[r2SCAN+rVV10] NaCu3S2 (space group R-3m): change of the mean refractive index with pressure = 72.55 10⁻³ per GPa, largest stress-optic coefficient = 31.49 per TPa, largest acousto-optic figure of merit for longitudinal sound = 164.27 10⁻¹⁵ s³/kg, largest Brillouin figure n⁷p²/ρv = 4640 10⁻⁹ m² s/kg
[r2SCAN+rVV10] Cl₅GaHg₂ (space group #13): change of the mean refractive index with pressure = 96.58 10⁻³ per GPa, largest stress-optic coefficient = 68.3 per TPa, largest acousto-optic figure of merit for longitudinal sound = 193.20 10⁻¹⁵ s³/kg, largest Brillouin figure n⁷p²/ρv = 1366 10⁻⁹ m² s/kg
[r2SCAN+rVV10] Cs₄I₂Te (space group #139): change of the mean refractive index with pressure = 41.11 10⁻³ per GPa, largest stress-optic coefficient = 14.33 per TPa, largest acousto-optic figure of merit for longitudinal sound = 32.66 10⁻¹⁵ s³/kg, largest Brillouin figure n⁷p²/ρv = 293 10⁻⁹ m² s/kg
[r2SCAN+rVV10] Si3B4O12 (space group C2): change of the mean refractive index with pressure = 11.75 10⁻³ per GPa, largest stress-optic coefficient = 11.9 per TPa, largest acousto-optic figure of merit for longitudinal sound = 6.66 10⁻¹⁵ s³/kg, largest Brillouin figure n⁷p²/ρv = 231 10⁻⁹ m² s/kg
[r2SCAN+rVV10] HgMg₂Te₄Zn (space group #82): change of the mean refractive index with pressure = -3.92 10⁻³ per GPa, largest stress-optic coefficient = 36.94 per TPa, largest acousto-optic figure of merit for longitudinal sound = 11.61 10⁻¹⁵ s³/kg, largest Brillouin figure n⁷p²/ρv = 20.4 10⁻⁹ m² s/kg
[r2SCAN+rVV10] RbCuTeS3 (space group P213): change of the mean refractive index with pressure = 109.83 10⁻³ per GPa, largest acousto-optic figure of merit for longitudinal sound = 350.17 10⁻¹⁵ s³/kg, largest Brillouin figure n⁷p²/ρv = 3719 10⁻⁹ m² s/kg
[r²SCAN] BaLa2O4 (space group Pnma): change of the mean refractive index with pressure = 5.48 10⁻³ per GPa, largest stress-optic coefficient = 2.09 per TPa, largest acousto-optic figure of merit for longitudinal sound = 3.40 10⁻¹⁵ s³/kg, largest Brillouin figure n⁷p²/ρv = 69.4 10⁻⁹ m² s/kg
[r2SCAN+rVV10] Cs3Rb5(SH)4I4 (space group R3m): change of the mean refractive index with pressure = 75.52 10⁻³ per GPa, largest acousto-optic figure of merit for longitudinal sound = 89.00 10⁻¹⁵ s³/kg, largest Brillouin figure n⁷p²/ρv = 388.6 10⁻⁹ m² s/kg
[r²SCAN] KMgP₇ (space group #19): change of the mean refractive index with pressure = 79.35 10⁻³ per GPa, largest stress-optic coefficient = 48.77 per TPa, largest acousto-optic figure of merit for longitudinal sound = 119.53 10⁻¹⁵ s³/kg, largest Brillouin figure n⁷p²/ρv = 2819.8 10⁻⁹ m² s/kg
[r2SCAN+rVV10] Bi₅Cl₂₄Li₅PbZn (space group #82): change of the mean refractive index with pressure = 11.80 10⁻³ per GPa, largest acousto-optic figure of merit for longitudinal sound = 12.39 10⁻¹⁵ s³/kg, largest Brillouin figure n⁷p²/ρv = 284.1 10⁻⁹ m² s/kg
[r2SCAN+rVV10] KICl2 (space group Pnma): change of the mean refractive index with pressure = 65.95 10⁻³ per GPa, largest acousto-optic figure of merit for longitudinal sound = 189.81 10⁻¹⁵ s³/kg, largest Brillouin figure n⁷p²/ρv = 2729.9 10⁻⁹ m² s/kg
[r²SCAN] barium iodate (space group #15): change of the mean refractive index with pressure = 41.26 10⁻³ per GPa, largest stress-optic coefficient = 51.54 per TPa, largest acousto-optic figure of merit for longitudinal sound = 69.77 10⁻¹⁵ s³/kg, largest Brillouin figure n⁷p²/ρv = 662.7 10⁻⁹ m² s/kg
[r2SCAN+rVV10] KS₂Sc (space group #166): change of the mean refractive index with pressure = 9.89 10⁻³ per GPa, largest stress-optic coefficient = 6.74 per TPa, largest acousto-optic figure of merit for longitudinal sound = 3.57 10⁻¹⁵ s³/kg, largest Brillouin figure n⁷p²/ρv = 322 10⁻⁹ m² s/kg
[r²SCAN] Cl₇CsGe₂Na₂ (space group #42): change of the mean refractive index with pressure = 68.24 10⁻³ per GPa, largest stress-optic coefficient = 48.99 per TPa, largest acousto-optic figure of merit for longitudinal sound = 138.72 10⁻¹⁵ s³/kg, largest Brillouin figure n⁷p²/ρv = 2294 10⁻⁹ m² s/kg
[r2SCAN+rVV10] yttrium niobate (space group #13): change of the mean refractive index with pressure = 2.12 10⁻³ per GPa, largest stress-optic coefficient = 5.49 per TPa, largest acousto-optic figure of merit for longitudinal sound = 1.06 10⁻¹⁵ s³/kg, largest Brillouin figure n⁷p²/ρv = 113 10⁻⁹ m² s/kg
[r2SCAN+rVV10] Cs₂STe₂ (space group #62): change of the mean refractive index with pressure = 165.72 10⁻³ per GPa, largest stress-optic coefficient = 541.9 per TPa, largest acousto-optic figure of merit for longitudinal sound = 4916.9 10⁻¹⁵ s³/kg, largest Brillouin figure n⁷p²/ρv = 5770 10⁻⁹ m² s/kg